First-principles data

optB86b-vdW on r2SCAN geometries run on RuAl (space group Pm-3m), Ag dissolved, chemical potentials bounded by the elemental phases or spontaneous vacancy formation, competing compounds not considered (remark: the same calculation in r2SCAN missed its lab check; this route is in doubt) finished: equilibrium activation energy of diffusion by Ru vacancies, from its most stable site (Ru-rich) = 3.82 eV, equilibrium activation energy of diffusion by Al vacancies, from its most stable site (Ru-rich) = 6.85 eV, equilibrium activation energy of diffusion by Ru vacancies, from its most stable site (Al-rich) = 2.56 eV, equilibrium activation energy of diffusion by Al vacancies, from its most stable site (Al-rich) = 10.62 eV